* UBC (Cmcm), neutral B vacancy, 24-atom cell: DFT (r2SCAN) mean density of states in a window of roughly ±0.4 eV centred on EF 1.329 states/eV per atom
* Pd3Au13 (Amm2): DFT (r2SCAN) mean density of states in a window of roughly ±0.4 eV centred on EF 0.282 states/eV per atom